DFT results

Within DFT-r2SCAN, orthorhombic Mg2Ag5Zn in #55 is found to have an optical absorption per unit volume of a small spherical particle in water between 400 and 700 nm of 18 μm²/μm³ and an optical absorption per unit volume of a small spherical particle in water between 700 and 1350 nm of 1.0 μm²/μm³.

Sc2CO in R-3m was studied in DFT-r2SCAN, where its C11 equals 361 GPa, its C12 equals 88.7 GPa, its C13 equals 77.8 GPa, its C33 equals 348 GPa, its C44 equals 117 GPa and its C14 equals -17.5 GPa.